Calculations on AlB3N4 (Imm2) (at 1 GPa) with PBE+D3(BJ) yield a lattice constant a of 2.637 Å, a lattice constant b of 12.33 Å, a lattice constant c of 4.706 Å, a density of 2.505 g/cm³, a mean distance to the nearest neighbour of 1.499 Å and a shortest distance from B to its first shell of neighbours of 1.365 Å. With r2SCAN, we obtain for ordered Ge0.4Si0.6 (Imm2, no. 44) (uniaxially strained by +1% along [001]) a lattice constant a of 3.896 Å, a lattice constant b of 3.898 Å, a lattice constant c of 27.88 Å, a density of 3.601 g/cm³, a mean distance to the nearest neighbour of 2.388 Å and a shortest distance from Si to its first shell of neighbours of 2.370 Å.